Calculated properties

We ran HSE06 on monoclinic Lu4O4Te3 [C2/m] and found that its calculated energy band gap is 0.9 eV.
We ran optB88-vdW on a (100) film of Ca2MgPt2 (about 9 Å thick) (remark: doubtful) and found that its electronic density of states near the Fermi level (within about 0.2 eV) is 0.418 states/eV per atom.